DFT-PBE run on cubic Lu₃BiN (space group Pm3̄m, No. 221) finished: net magnetic moment μ = 0.00 Bohr magnetons per atom
DFT (r2SCAN) run on hexagonal Sc₃Ni₃AlSi₂ (space group P6̄2m, No. 189) finished: net magnetic moment μ = 0.00 Bohr magnetons per atom
DFT-PBEsol run on orthorhombic HfMnFe (space group Imma, No. 74) finished: net magnetic moment μ = 0.71 Bohr magnetons per atom
DFT (r2SCAN) run on Ce2AlGe2 (space group P4/mbm) finished: net magnetic moment μ = 0.00 Bohr magnetons per atom
DFT (r2SCAN) run on CsRbZrF6 (space group R3) finished: net magnetic moment μ = 0.00 Bohr magnetons per atom
DFT-PBE run on orthorhombic W₄B₂P₃ (space group Pmm2, No. 25) finished: net magnetic moment μ = 0.00 Bohr magnetons per atom
r2SCAN+rVV10 run on trigonal KPbIO₆ (space group P312, No. 149) finished: net magnetic moment μ = 0.00 Bohr magnetons per atom
DFT (r2SCAN) run on hexagonal Hf₉VIr₃Si (space group P6₃/mmc, No. 194) (remark: the magnetic order is undecided) finished: net magnetic moment μ = 0.11 Bohr magnetons per atom